DFT results

LAK on r2SCAN geometries run on amorphous In-Zn-O with In:Zn = 5:1, O atom (bonded to 3 In and 1 Zn; to 4 In without the defect; 3.36 Å from the defect) at interstitial H (charge -1; as a hydroxyl; nearest metals In at 2.6 Å, In at 2.7 Å, In at 2.7 Å, In at 3.0 Å and In at 3.1 Å) (remark: such values missed their lab check; a learned potential made the glass; it may ionize in a larger cell; metals trap two of the electrons, and in HSE06 such forms are almost never as stable as charge +1; includes a lasting rearrangement of the glass) finished: ¹⁷O QCC (C_Q) = -1.65 MHz